r²SCAN gives SrMg2AuGa (space group I4mm, tetragonal) a mean Bader charge on strontium atoms of 1.39 e, a mean Bader charge on magnesium atoms of 1.39 e, a mean Bader charge on gold atoms of -2.33 e and a mean Bader charge on gallium atoms of -1.83 e.
r²SCAN predicts that Sc2Rh4Ga3 (space group C2/m, monoclinic) has a mean Bader charge on scandium atoms of 1.56 e, a mean Bader charge on rhodium atoms of -0.94 e and a mean Bader charge on gallium atoms of 0.20 e.
r²SCAN predicts that FrGaH3 (space group C2/m, monoclinic) has a mean Bader charge on francium atoms of 0.83 e, a mean Bader charge on gallium atoms of 0.66 e and a mean Bader charge on hydrogen atoms of -0.50 e.
r2SCAN+rVV10 gives Au2(Se6)(AsF6)2 (space group P-1, triclinic) a mean Bader charge on gold atoms of 0.22 e, a mean Bader charge on arsenic atoms of 3.26 e, a mean Bader charge on selenium atoms of 0.25 e and a mean Bader charge on fluorine atoms of -0.70 e.
r²SCAN predicts that Na2LuWO4(PO4) (space group Ibca) has a mean Bader charge on sodium atoms of 0.91 e, a mean Bader charge on lutetium atoms of 2.29 e, a mean Bader charge on tungsten atoms of 2.94 e, a mean Bader charge on phosphorus atoms of 3.88 e and a mean Bader charge on oxygen atoms of -1.37 e.
r²SCAN predicts that La8CoRhPd2 (space group P2/m, monoclinic) has a mean Bader charge on lanthanum atoms of 1.00 e, a mean Bader charge on cobalt atoms of -1.88 e, a mean Bader charge on rhodium atoms of -2.13 e and a mean Bader charge on palladium atoms of -2.00 e.
r2SCAN+rVV10 gives Ag4SbTe4 (space group C2/m) a mean Bader charge on silver atoms of 0.17 e, a mean Bader charge on antimony atoms of 0.61 e and a mean Bader charge on tellurium atoms of -0.33 e.
r²SCAN gives Sr2Ir2GaSn3 (space group Cm, monoclinic) a mean Bader charge on strontium atoms of 1.37 e, a mean Bader charge on iridium atoms of -1.53 e, a mean Bader charge on gallium atoms of 0.15 e and a mean Bader charge on tin atoms of 0.05 e.
r²SCAN gives LiPdGeO4 (space group Imma) a mean Bader charge on lithium atoms of 0.91 e, a mean Bader charge on palladium atoms of 1.24 e, a mean Bader charge on germanium atoms of 2.49 e and a mean Bader charge on oxygen atoms of -1.16 e.
r²SCAN gives Ca9In4N (space group I4/m) a mean Bader charge on calcium atoms of 1.28 e, a mean Bader charge on indium atoms of -2.36 e and a mean Bader charge on nitrogen atoms of -2.06 e.
r2SCAN+rVV10 predicts that Sn2SiS4 (space group P21/c, monoclinic) has a mean Bader charge on tin atoms of 1.11 e, a mean Bader charge on silicon atoms of 2.70 e and a mean Bader charge on sulfur atoms of -1.23 e.
r²SCAN gives Nb2CP MAX phase a mean Bader charge on niobium atoms of 1.56 e, a mean Bader charge on carbon atoms of -1.85 e and a mean Bader charge on phosphorus atoms of -1.26 e.
r²SCAN gives Y6Pt2C (space group P21/c, monoclinic) a mean Bader charge on yttrium atoms of 1.39 e, a mean Bader charge on platinum atoms of -2.97 e and a mean Bader charge on carbon atoms of -2.36 e.
r²SCAN gives Sr2CaPt (space group Pnma) a mean Bader charge on strontium atoms of 1.08 e, a mean Bader charge on calcium atoms of 0.68 e and a mean Bader charge on platinum atoms of -2.84 e.
r²SCAN gives Sr3Ca4 (space group Immm, orthorhombic) a mean Bader charge on strontium atoms of 0.77 e and a mean Bader charge on calcium atoms of -0.58 e.
r²SCAN predicts that SrTcO3 (space group Imma, orthorhombic) has a mean Bader charge on strontium atoms of 1.63 e, a mean Bader charge on technetium atoms of 2.10 e and a mean Bader charge on oxygen atoms of -1.24 e.